DFT results

* ZnTe, doped with 10^18 cm⁻³ Li, grown at 925 °C with anion share 1: VASP (PBEsol with hybrid band edges) (remark: in holes, at the solubility limit) log10 of the doping limit in cm⁻³ 18.77
* WS2, doped with 10^20.62 cm⁻³ Ta, grown at 1100 °C with anion share 0.75 and 10^0 bar of hydrogen: VASP (PBEsol) (remark: hydrogen from H2 or its compound with the anion, whichever gives it the lower chemical potential; in holes, at the solubility limit) log10 of the doping limit in cm⁻³ 20.97
* 4H-SiC, doped with 10^18.8 cm⁻³ Al, grown at 1725 °C with anion share 0.9 and 10^−1 bar of hydrogen: VASP (PBEsol) (remark: hydrogen from H2 or its compound with the anion, whichever gives it the lower chemical potential; in holes, at the solubility limit) log10 of the doping limit in cm⁻³ 19.90
* Ge, doped with 10^20.6 cm⁻³ Ga, grown at 900 °C: our DFT code (r2SCAN) (remark: in holes, at the solubility limit) log10 of the doping limit in cm⁻³ 20.94
* sample of GaAs grown at 1000 °C (anion share 0.5) with 10^20.7 Zn and 10^17.3 S dopant atoms per cubic centimeter: our DFT code (r2SCAN) (remark: in holes, at the solubility limit) log10 of the doping limit in cm⁻³ 20.75
* SnSe doped to 10^18 cm⁻³ with sodium, grown at 700 °C in 10^−2.5 bar of hydrogen with the anion chemical potential a fraction 1 of the way from the anion-poor to the anion-rich limit, and subsequently annealed at 275 °C: our DFT code (r2SCAN) (remark: in holes, at the solubility limit) log10 of the doping limit in cm⁻³ 20.68
* GaAs doped to 10^19.6 cm⁻³ with beryllium, grown at 900 °C in 10^−1 bar of hydrogen with the anion chemical potential a fraction 0.5 of the way from the anion-poor to the anion-rich limit, and subsequently annealed at 725 °C: VASP (PBEsol) (remark: in holes, at the solubility limit) log10 of the doping limit in cm⁻³ 20.77
* 10^17.9 cm⁻³ Zn-doped GaAs from growth at 750 °C and anion share 1: VASP (PBEsol with hybrid band edges) (remark: in holes, at the solubility limit) log10 of the doping limit in cm⁻³ 19.73